DFT results

HSE06 (partly with r²SCAN force constants) + T-matrix and Boltzmann transport gives Pt on C's site in 3C-SiC (space group F-43m) (charge +1, 1 unpaired electron, no free-carrier scattering, 1e20 defects/cm³) (remark: the same calculation in r2SCAN missed its lab check on dopants that give free carriers; the defect's scattering is probably a little low; leaves out scattering by the defect's spin or reorientation; from a small supercell, whose images affect the defect strongly) a lattice thermal conductivity at room temperature with defect scattering from force-constant changes only of 275 W/m-K.
HSE06 on r²SCAN geometries predicts that an In atom (neighbours O at 2.05, 2.05, 2.08 and 2.10 Å; nearest metal Zn at 3.06 Å; 2.52 Å from the defect) at an O vacancy (charge +1; the missing O was bonded to 4 In; nearest metals In at 1.9 Å, In at 2.0 Å, In at 2.5 Å, Zn at 2.9 Å and In at 3.0 Å) in amorphous oxide of In and Zn in the atomic ratio 1:2 (remark: not checked against measurements; a learned potential made the glass; it may ionize in a larger cell; this method's Ga and In couplings were 30 to 70% too small in two measured radicals; the isotropic part lacks core polarization; this form is never the stable one in HSE06) has an A_iso(¹¹⁵In) of 43.0 MHz, a smallest-magnitude eigenvalue of the In-115 hyperfine matrix of 40.0 MHz, an A_mid(¹¹⁵In) (hyperfine principal value of intermediate magnitude) of 40.8 MHz and a largest-magnitude principal value of the ¹¹⁵In hyperfine tensor of 48.2 MHz.
HSE06 + transition-state theory with r²SCAN prefactors gives oxygen vacancy in amorphous mixed Ga–Zn oxide, metal ratio Ga:Zn = 1:1 (162-atom sample no. 1) (remark: a learned potential made the glass; not checked against measurements) an activation energy of diffusion for the defect in the +2 charge state, 100–400 °C of 1.94 eV and an Arrhenius pre-exponential of the diffusivity as log10(D0 in cm²/s), q = +2, T = 100–400 °C of -0.4.
CCSD(T)//ωB97X-D3(BJ) predicts that gas-phase negative ion formation via e⁻ + TaCl2(NH2) → TaCl(NH2) + Cl⁻ (remark: not checked against measurements; a ground state's spin is unsure) has a thermodynamic energy threshold E_thr at 0 K of 1.31 eV.
DFT (r2SCAN) gives a Ga atom (bonded to 4 O; 3.82 Å from the defect) at interstitial H (charge +1; as a hydroxyl; nearest metals Ga at 2.5 Å, Zn at 2.5 Å, Ga at 2.7 Å, Ga at 3.4 Å and In at 3.4 Å) in amorphous InGaZnO4 (cooled at 270 K/ps) (remark: such values missed their lab check; a learned potential made the glass) a C_Q(⁷¹Ga) of -23.5 MHz and a ηQ of 0.48.
HSE06 ΔSCF on r²SCAN+rVV10 geometries predicts that a Hf atom (in C6H16HfN2; bonded to 2 N, and to 3 N of the surface) of the adsorbed product of the step N-H* + N-Hf(NEtMe)3* → (N)2Hf(NEtMe)2* + HNEtMe (earlier: Hf(NEtMe)4 binds at N-H and loses NEtMe as HNEtMe) on β-Si3N4(0001) surface with 6.0 NH2 and 6.0 NH groups per nm² (coverage 0.67 per nm²) (remark: its lab check passed, but had no case like this; its calibration, in a metal, may not carry over; the product may have lower forms; less sure for a transition metal in a compound) has an EB(Hf 4f7/2) (adsorbate-free surface E_vac = 0, calibrated to one experimental line) of 19.19 eV.
HSE06-D3(BJ)//r²SCAN+rVV10 gives the reaction O-H* + Si2H6 → O-SiH3* + SiH4 (first ligand exchange) on amorphous SiO2 with an areal OH density of 4.1 groups/nm² (1.45 nm² cell) (remark: r2SCAN+rVV10 missed its lab check on barriers; one patch of a glass that a learned potential made) an energy barrier measured from the adsorbed state of 1.92 eV, a transition state energy with respect to the isolated reactants of 1.25 eV, a barrier for the back reaction of the adsorbed products of 2.68 eV and an effective energy barrier including the desorption step (largest climb from any state to any later state) of 1.92 eV.
DD-r²SCAN predicts that interstitial Zn in diamond cubic Si (space group Fd-3m) (net spin 0 μB at charge +2 and 1 μB at charge +1) has a configuration-coordinate difference ΔQ between the q = +2 and q = +1 equilibrium geometries of 0.29 amu^½ Å and a maximum atomic displacement between charge states +2 and +1 of 0.01 angstrom.